Compound, Symmetry, System, Theory, Remark, Result
melt-quenched amorphous InGaZnO4 (quench rate 270 K/ps), -, "O atom (bonded to 1 In, 1 Ga and 2 Zn at 1.90 to 2.19 Å), defect-free, quenched sample 1", LAK on r2SCAN geometries, such values missed their lab check; a learned potential made the glass, ¹⁷O quadrupole coupling constant (C_Q) 2.47 MHz
4H-SiC, P63mc, "Cl on C's site, 4H polytype, charge 0, spin 1/2, on the hexagonal site of C, about Cs symmetry, nucleus: C with 4 Si at 1.88 to 1.89 Å, 4.38 Å from the atom with the most spin", r2SCAN on HSE06 geometries, -, Voronoi spin population of the atom 0.017 electrons
bond scission of adsorbed CH3 that gives CH2* and H* on ruthenium (10-11), -, -, rev-vdW-DF2, not checked against measurements, reaction energy at infinite separation of the adsorbed species -0.28 eV
H-loss channel forming PH(OH)⁻ in DEA to gaseous PH2(OH), -, -, CCSD(T)//ωB97X-D3(BJ), not checked against measurements, minimum energy thermochemically required for the reaction at 0 K 2.51 eV
V_O + H near the interface of a-Al2O3 on a-In3GaZn2O8, -, 5.2 Å into the amorphous Al2O3 from interface 1, HSE06, one site in one model; a nearby site is lower; a lower state of another sort isn't counted; a lower structure may be missing; the passivant doesn't stay bonded at the defect; includes a wider rearrangement of the stack; not checked against measurements, "energy to release H to an interstitial site 5.8 Å into amorphous Al2O3, Fermi level at the VBM of amorphous In3GaZn2O8 1.00 eV; energy to release H to an interstitial site 5.8 Å into amorphous Al2O3, Fermi level at the CBM of amorphous In3GaZn2O8 1.00 eV"
"hydroxylated monoclinic HfO2(-111) surface (2.3 terminal OH/nm², 2.3 bridging OH/nm²)", -, "surface Hf atom (bonded to 6 O, and to Br of the adsorbate; 2.0 Å below the adsorbate-free surface's top heavy atom) beside reacted HBr (split into Br (on Hf) and H (on O)), coverage 0.76 per nm²", r2SCAN+rVV10, other products may be lower, smallest bonded Hf–O distance 2.06 Å; maximum bond distance r_max(Hf–O) 2.21 Å; Hf(surface)-Br(adsorbate) bond distance 2.75 Å
"thermal ALD of Mo on Mo(110) from Mo(PhMe)2, then O2, then NH3", -, "doses: 10 Pa for 2 s then 100 Pa for 10 s then 100 Pa for 10 s, with 5 s purges", a mean-field microkinetic model on rev-vdW-DF2 (worse than guessing on published processes), "this model missed its lab check; depends on steps whose barriers are unknown; the model has no sink for the precursor's carbon, so any that stays limits growth; no sign that the precursor is stable; saturation is unsure, as dense layers rebuild the surface; rests on which adsorbates are assumed to crowd each other; the precursor may go on decomposing, so the real window may end far lower; the film may be impure", "ALD process window, max. temperature (50–400 °C scanned) 400 °C"
gas-phase dissociative electron attachment e⁻ + PHMe2 → PMe2 + H⁻, -, -, ωB97M-V//ωB97X-D3(BJ), not checked against measurements, minimum energy thermochemically required for the reaction at 0 K 2.63 eV
Ruddlesden-Popper Sr2TiO4 with 2 Al for Ti and 1 O vacancy in 4 formula units, -, "lowest arrangement found, stress-free, space group Cmmm, the ideal Ruddlesden-Popper cell's axes a ≤ b, single domain at 0 K and fixed strain", r2SCAN+rVV10 with PBEsol's Born charges and ε∞, this method missed its lab check, average static permittivity ⟨ε_s⟩ 30.5; static dielectric tensor component ε_aa 39.3; b-axis static k value 39.1; static dielectric constant along c 13.3
"thermal ALD of RhAl on Al/Rh-terminated RhAl(110) from [RhCl(PF3)2]2, then AlH(CH3)2", -, "doses: 10 Pa for 2 s then 100 Pa for 10 s, with 5 s purges", a mean-field microkinetic model on RPBE//rev-vdW-DF2 (worse than guessing on published processes), "this model missed its lab check; growth from the precursor alone may be false; self-limited growth, off the film's composition, with solid C favoured", net areal density of Al atoms added per cycle at 300 °C 0.060 atoms/nm²; net areal density of Rh atoms added per cycle at 300 °C 16 atoms/nm²
rutile NbO2, #136, r2SCAN structure, LAK, the lattice has imaginary phonons at 295 K in one or more functionals, "(ρ₀λ)_a, constant mean free path 20.9 ×10⁻¹⁶ Ω m²; ρ₀λ product along c (constant mean free path approximation) 6.38 ×10⁻¹⁶ Ω m²; ρλ product (constant mean free path, from the direction-averaged conductivity) 11.9 ×10⁻¹⁶ Ω m²"
Ga2O3, #12, "(-201) face, β-gallia-type structure, axes b < c < a, β = 104°, 18.8 Å slab, relaxed in the 1×1 cell, a corrugated cut whose sides interlock by 0.03 Å, with Ga outermost on both sides, for the Ga atom 0.50 Å below the outermost atom", r2SCAN, -, vertical shift from the bulk lattice site (positive towards the vacuum) -1.26 Å; lateral displacement relative to the bulk-terminated position 0.64 Å; Bader charge 1.89 e; closest Ga-O contact 1.797 Å
bare TiN(100), -, "surface Ti atom (bonded to 5 N, and to Si of the adsorbate; 0.1 Å below the adsorbate-free surface's top heavy atom) beside reacted Si(nPr)Cl3 (split into C3H7Cl2Si (on Ti) and Cl (on Ti)), coverage 0.86 per nm²", r2SCAN ΔSCF on r2SCAN+rVV10 geometries, "its lab check passed, but had no case like this; other products may be lower", XPS chemical shift of Ti 2p3/2 from the substrate component 0.01 eV; initial-state contribution to the Ti 2p3/2 core-level shift relative to the substrate peak -0.05 eV; Ti 2p3/2 final-state shift vs. the substrate line 0.06 eV
"α-quartz SiO2(0001) with 9.7 OH per nm², all in geminal Si(OH)2 pairs", -, "etch step (*O)2SiF(OH) + HCl(g) → (*O)SiClF(OH) + *OH (HCl breaking the Si-O back bond), 1.44 nm² cell", HSE06-D3(BJ)//r2SCAN+rVV10, not checked against measurements, "adsorption energy before reaction (negative if bound) -0.31 eV; reaction energy relative to the separated reactants 0.79 eV; reaction energy ΔE = E(product) − E(separated reactants), most favorable site found 0.29 eV"
"aqueous oxidation of the Si-Ge bond of SiH-Ge at a corner of a ten-atom cage cut from silicon and capped with H, as on a (111) face, with Si elsewhere (a cluster model of SiGe) by H2O2", -, "3 further explicit waters, etchant at 1 mol/L, multistep oxidation", ωB97M-V/SMD//B3LYP-D4, this method missed its lab check; the change with temperature is unreliable; ωB97M-V's barriers for Ge and SiGe are far above those from measured etch rates, "effective activation Gibbs energy at 80 °C (maximum rise above the lowest preceding minimum, reactants included) 150.0 kJ mol⁻¹; log10 of the Eyring rate constant per bond (s⁻¹) at 80 °C and 1 M etchant -9.3"
gaseous SiF3(OtBu), -, name: (tert-butoxy)trifluorosilane, ωB97X-D3(BJ), -, charge on the Si atom from Hirshfeld population analysis (HPA) 0.62 e; q_Hirshfeld per F atom -0.19 e; t-butoxide ligand charge (Hirshfeld) -0.06 e
"Pca2₁ HfO2 with 6.25% Al on cation sites, compensated by vacancies on 1.56% of O sites", -, "(001) film at -2% biaxial strain, one quasi-random Hf30Al2O63 cell", PBEsol, not checked against measurements, calculated E_g (counting any defect levels) 3.8 eV
amorphous In-Ga-Zn oxide (In:Ga:Zn = 1:3:2), -, "O atom (bonded to 2 Ga and 1 Zn; 3.87 Å from the defect) at interstitial H (charge +1; as a hydroxyl; nearest metals Zn at 2.2 Å, Zn at 2.4 Å, Ga at 2.4 Å, Zn at 2.5 Å and Zn at 2.5 Å)", r2SCAN, such values missed their lab check; a learned potential made the glass, ¹⁷O quadrupole coupling constant (C_Q) 4.00 MHz; electric field gradient asymmetry parameter 0.10
SiH4 adsorbed on bare NiO(100), -, "coverage 0.73 per nm², intact", HSE06-D3//r2SCAN+rVV10, not checked against measurements; no Hubbard U, E_ad (negative values indicate attraction to the surface) -0.80 eV
tetragonal (P42/nmc) ZrO2 with N on 3.12% of the anion sites and compensating vacancies on 1.56% of the O sites, -, "clamped to the polar phase's (111) plane at +2% biaxial strain, in its own lowest orientation, Zr32O61N2 cell", r2SCAN+rVV10, "this method missed its lab check; the tetragonal cell is distorted, and is tetragonal only on average; functionals disagree widely", "⟨ε^S⟩, static relative permittivity 69.8; clamped out-of-plane static dielectric constant, with the fourfold axis tilted about 55° from the normal 30.0; lowest principal low-frequency permittivity at constant strain, electronic plus ionic 19.6; intermediate principal value of the clamped static dielectric tensor 37.2; largest principal static dielectric constant at fixed strain 152.6"
gas-phase DEA channel RuF2(NH2) + e⁻ → RuF2⁻ + NH2, -, -, r2SCAN-D4//ωB97X-D3(BJ), not checked against measurements; a ground state's spin is unsure, minimum energy thermochemically required for the reaction at 0 K 0.28 eV
adsorbed NH2 on Cu(111), -, -, r2SCAN+rVV10//rev-vdW-DF2, the same calculation in rev-vdW-DF2 missed its lab check, E_form using NH3 gas and H2 gas as references -0.10 eV
"amorphous multicomponent oxide with In, Ga and Zn cations in a mole ratio of 2:1:1", -, "Ga atom (bonded to 4 O; 2.68 Å from the defect) at an O vacancy holding one H (charge -1; as H on metal; the missing O was bonded to 1 In and 2 Ga; nearest metals Ga at 1.8 Å, In at 2.1 Å, Ga at 2.7 Å, In at 3.2 Å and Zn at 3.3 Å)", r2SCAN, "not checked against measurements; a learned potential made the glass; it may ionize in a larger cell; metals trap two of the electrons, and in HSE06 such forms are almost never as stable as charge +1; includes a lasting rearrangement of the glass; without the cell's charged background, about 0.2 eV higher per unit of positive charge; with the core hole its sign may differ", "Ga 1s binding energy shift in the initial-state approximation, relative to the Ga mean in the pristine film 0.43 eV; initial-state Ga 1s core-level binding energy shift relative to the same atom in the defect-free structure 0.22 eV"
Al, Fm-3m, "in shear on (110) along [1-10], other stresses relaxed", r2SCAN, -, relative change in shear-plane spacing at 1.4% shear strain 0.0 %; relative change in shear-plane spacing at 3.5% shear strain 0.0 %; relative change in shear-plane spacing at 7% shear strain 0.1 %; relative change in shear-plane spacing at 10.5% shear strain 0.2 %; relative change in shear-plane spacing at 14% shear strain 0.1 %; relative change in shear-plane spacing at 17.5% shear strain 0.0 %